According to HSE06 ΔSCF on r²SCAN+rVV10 geometries, a surface Zr atom (bonded to 6 O, and to Cl of the adsorbate; 1.5 Å below the adsorbate-free surface's top heavy atom; one of 2 alike) beside reacted PCl3 (split into ClP (on O) and 2 × Cl (on Zr)) on hydroxylated monoclinic ZrO2(-111), with 4.5 bridging OH per nm² (coverage 0.75 per nm²) (remark: its lab check passed, but had no case like this; its calibration, in a metal, may not carry over; other products may be lower; less sure for a transition metal in a compound) has a Zr 3d5/2 core ionization energy (relative to the vacuum level of the surface with no adsorbate, calibrated using one experimental peak) of 186.29 eV.